{"formula": "zinc indium fluoride (ZnInF3)", "sg": "Cmcm", "case": "(041) surface, terminated by In over F, F and Zn, from the bulk band edges", "xc": "HSE06", "electron affinity [eV]": 4.1}
{"formula": "MnSe2O5", "sg": "C2/c", "case": "(11-1) surface, terminated by O over Se, from the bulk band edges", "xc": "r2SCAN+U", "electron affinity [eV]": 2.7}
{"formula": "niobium(III) oxide", "sg": "R-3", "case": "(10-11) surface, terminated by O over O and 2 Nb, from the bulk band edges", "xc": "HSE06", "electron affinity [eV]": 3.5}
{"formula": "strontium cadmium arsenide (Sr2CdAs2)", "sg": "Cmc21", "case": "(100) surface, terminated by Sr2CdAs2 over Sr2CdAs2, from the bulk band edges", "xc": "HSE06", "electron affinity [eV]": 2.9}
{"formula": "calcium magnesium pyrophosphate", "sg": "P-1", "case": "(001) surface, terminated by 2 O over O, from the bulk band edges", "xc": "HSE06", "electron affinity [eV]": 1.4}
{"formula": "AgBS2", "sg": "C2/c", "case": "(13-1) surface, terminated by S over B, from the bulk band edges", "xc": "r2SCAN+rVV10", "electron affinity [eV]": 3.7}
{"formula": "MnFe3O5", "sg": "Cmcm", "case": "(132) surface, ending in O (out of FeO) over Fe (out of FeO) and O, from the bulk band edges", "xc": "r2SCAN+U", "electron affinity [eV]": 3.3}
{"formula": "spinel zinc thiochromite", "sg": "Fd-3m", "case": "(110) surface, terminated by a half-occupied layer of S over a half-occupied layer of Cr, a half-occupied layer of S and ZnCrS2, from the bulk band edges", "xc": "HSE06", "electron affinity [eV]": 5.0}